Computed values

GeSc2Se2Te2, ultrathin sheet | SCAN (remark: doubtful) | WF: 5.64 eV
FeCuO4, sheet | PBE | WF: 7.95 eV
NbWS2Se2, sheet, +0.75% biaxial strain in its plane | r2SCAN+rVV10 | WF: 5.84 eV
GaSbTe3, ultrathin sheet | RPBE | WF: 4.78 eV
NiO, ultrathin sheet | PBE | WF: 4.91 eV
Si, ultrathin sheet | PBEsol | WF: 4.65 eV
VSSe, ultrathin sheet, +1% biaxial strain in its plane | PBE | WF: 5.25 eV
CuSe, ultrathin sheet | HSE06 (remark: doubtful: this k-mesh is coarse for a metal) | WF: 5.97 eV
CuTe, ultrathin sheet, +1% biaxial strain in its plane | PBE+D3 | WF: 4.42 eV
ordered TaSe1.5S0.5, ultrathin sheet | revPBE (remark: doubtful) | WF: 5.44 eV
C, ultrathin sheet | PBEsol | WF: 4.31 eV
FeCoO4, sheet, +4% biaxial strain in its plane | LDA | WF: 7.46 eV
WPtS2Se2, ultrathin sheet | HSE03 (remark: doubtful: this k-mesh is coarse for a metal) | WF: 5.17 eV
Ta4WS10, ultrathin sheet | r2SCAN+SOC | WF: 5.97 eV
Zr2HfSnTe8, ultrathin sheet, +1.6% biaxial strain in its plane | LDA | WF: 5.54 eV
TaInPBr, sheet, on the lattice of TaInPI | PBE (remark: doubtful) | WF: 3.71 eV
ZnAl2O4, ultrathin sheet | PBEsol (remark: doubtful) | WF: 2.52 eV
VSe2, sheet | r2SCAN | WF: 5.15 eV
WReS4, ultrathin sheet | PBE | WF: 4.34 eV
Ta2Nb2SSe7, ultrathin sheet | r2SCAN (remark: doubtful) | WF: 4.93 eV
WVS4, sheet, -3% biaxial strain in its plane | r2SCAN | WF: 5.92 eV
NbWS4, ultrathin sheet, +2% uniaxial strain in its plane, at right angles to a shortest lattice vector | LDA | WF: 6.21 eV
ScVTe10, ultrathin sheet, +1.6% biaxial strain in its plane | PBEsol (remark: doubtful) | WF: 4.89 eV
NbSSe, sheet | PBEsol (remark: doubtful) | WF: 5.69 eV